Calculated properties

At the DFT (r2SCAN) level, CsPbBr2Cl [P4/mmm] (remark: doubtful: the cell and its end members may not have kept one structure) shows an E_mix (ref. CsPbCl3 and CsPbBr3, both Pm-3m) of 1.293 meV atom⁻¹.